DFT results

compound, space group, case, method, remark, result
(110) CoPd3 surface, P4/mmm, slab thickness = 3.8 Å, HSE12s, -, calculated VBM–CBM gap 0.00 eV
(110) LiCdBO3 surface, P-1, slab thickness = 13.1 Å, r2SCAN+D3(BJ), -, VBM depth below vacuum 5.36 eV
(10-10) Ti3Ni3GeSi2 surface, P-62m, slab thickness = 21.0 Å, PBEsol, -, surface energy 2.91 J/m2
Cd2Zn3S5, Cm, "(010) surface, 5.8 Å film", r2SCAN+D3(BJ), -, EA 3.61 eV
(010) Sc5ZrN6 surface, C2/m, slab thickness = 4.8 Å, r2SCAN, -, surface energy 3.16 J/m2
(010) InSb3Se6 surface, P21/m, slab thickness = 4.1 Å, HSEsol, -, EA 3.71 eV
Ge2AlTaO6, -, "germanium-site copper in a sheet, 1 in every 6 substituted", LDA+U, "doubtful: the moment doesn't fit the electron count, so bands are partly filled on this k-mesh", calculated largest eigenvalue gap in the neighborhood of the Fermi level 2.814 eV; calculated electronic gap between occupied and empty levels 0.000 eV
W4Ag, I4/m, "Mg substituting for Ag, 1 in 5", r2SCAN, -, density of states within about 0.4 eV of the Fermi energy 0.740 states/eV per atom
Sc2PdAg, Fm-3m, -, PBEsol, -, elastic stiffness c44 42.68 GPa; Poisson's ratio (Hill) 0.359; polycrystalline longitudinal sound velocity 4.709 km s⁻¹; transverse sound velocity vt of the polycrystalline aggregate 2.205 km s⁻¹; Debye temperature from elastic constants 280.3 K
Ir2CoGe4, -, "film, in (110) orientation,, thickness t ≈ 10 Å (ordered-cell indices)", r2SCAN, -, density of states within about 0.2 eV of the Fermi energy 0.582 states/eV per atom
Mg3NbFe8, Cm, -, r2SCAN, -, unit-cell edge length a 8.514 Å; lattice parameter b 4.916 Å; length of lattice vector c 8.514 Å
Mg3YZn3, P63/m, "(0001) surface, 4.5 Å film", PBEsol, doubtful, density of states within about 0.2 eV of the Fermi energy 0.573 states/eV per atom